Computed values

1. CuGe2Sb3 (space group Cc): DFT (r2SCAN) volume 27.7 Å³ per atom
2. Y4Te3Se4 (space group C2/m): r²SCAN+rVV10 ρ 5.38 g/cm³, formation energy ΔE_cp relative to the most competing phases 11 meV per atom, cohesive energy of the solid 5.08 eV/atom
3. Sn2Zr (space group P6222), (11-21) surface plane: DFT (r2SCAN) (remark: on (11−21), with the saddle 0.13 eV below the gas) dissociative adsorption barrier of gas-phase NH3 (r2SCAN) 0.00 eV
4. Ti3AlO (space group Cmcm): DFT (r2SCAN) shear modulus 88 GPa, Young modulus 222 GPa